Simulation summary

CMgO₃ (space group No. 62) was studied in r2SCAN with spin–orbit coupling, where its valence-band spin splitting Δv equals 0.00 meV, its linear spin-splitting coefficient for holes equals 0.00 eV Å, its spin-splitting energy ΔE (CB) equals 0.00 meV and its k-linear conduction-band spin-splitting coefficient equals 0.00 eV Å.
Within r2SCAN with spin–orbit coupling, B₁₀Ca₅O₃₀Sn₄Ti (space group No. 2) is found to have a valence-band spin splitting Δv of 0.00 meV, a linear spin-splitting coefficient for holes of 0.00 eV Å, a spin-splitting energy ΔE (CB) of 0.00 meV and a k-linear conduction-band spin-splitting coefficient of 0.00 eV Å.
Within r2SCAN with spin–orbit coupling, Lu11Y5O24 (space group P1) is found to have a valence-band spin splitting Δv of 8 meV, a linear spin-splitting coefficient for holes of 0.08 eV Å and a spin-splitting energy ΔE (CB) of 0.00 meV.
Within r2SCAN with spin–orbit coupling, TlIn2F7 (space group Cmmm) is found to have a valence-band spin splitting Δv of 0.00 meV, a linear spin-splitting coefficient for holes of 0.00 eV Å, a spin-splitting energy ΔE (CB) of 0.00 meV and a k-linear conduction-band spin-splitting coefficient of 0.00 eV Å.
Se₄Te₂W₃ (space group No. 156) was studied in r2SCAN with spin–orbit coupling, where its valence-band spin splitting Δv equals 420 meV and its spin-splitting energy ΔE (CB) equals 5 meV.
K3Na3HgF8 (space group R-3m) was studied in r2SCAN with spin–orbit coupling, where its valence-band spin splitting Δv equals 0.00 meV, its linear spin-splitting coefficient for holes equals 0.00 eV Å, its spin-splitting energy ΔE (CB) equals 0.00 meV and its k-linear conduction-band spin-splitting coefficient equals 0.00 eV Å.
Cl₆Na₂Pd (space group No. 14) was studied in r2SCAN with spin–orbit coupling, where its valence-band spin splitting Δv equals 0.00 meV, its linear spin-splitting coefficient for holes equals 0.00 eV Å, its spin-splitting energy ΔE (CB) equals 0.00 meV and its k-linear conduction-band spin-splitting coefficient equals 0.00 eV Å.
Cs4Pb3Cl10 (space group I4/mmm) was studied in r2SCAN with spin–orbit coupling, where its valence-band spin splitting Δv equals 0.00 meV, its linear spin-splitting coefficient for holes equals 0.00 eV Å, its spin-splitting energy ΔE (CB) equals 0.00 meV and its k-linear conduction-band spin-splitting coefficient equals 0.00 eV Å.
C₈H₆Br₂HgN₄ (space group No. 14) was studied in r2SCAN with spin–orbit coupling, where its valence-band spin splitting Δv equals 0.00 meV, its linear spin-splitting coefficient for holes equals 0.00 eV Å, its spin-splitting energy ΔE (CB) equals 0.00 meV and its k-linear conduction-band spin-splitting coefficient equals 0.00 eV Å.
Within r2SCAN with spin–orbit coupling, Mg₅Al(OH)₁₃·4H₂O (space group No. 1) is found to have a valence-band spin splitting Δv of 0.00 meV and a spin-splitting energy ΔE (CB) of 0.00 meV.
O₇RaSi₂Zn₂ (space group No. 63) was studied in r2SCAN with spin–orbit coupling, where its valence-band spin splitting Δv equals 0.00 meV, its linear spin-splitting coefficient for holes equals 0.00 eV Å, its spin-splitting energy ΔE (CB) equals 0.00 meV and its k-linear conduction-band spin-splitting coefficient equals 0.00 eV Å.
Au₂Cs₃RbSb₂ (space group No. 6) was studied in r2SCAN with spin–orbit coupling, where its valence-band spin splitting Δv equals 0.00 meV, its linear spin-splitting coefficient for holes equals 0.09 eV Å, its spin-splitting energy ΔE (CB) equals 0.00 meV and its k-linear conduction-band spin-splitting coefficient equals 0.11 eV Å.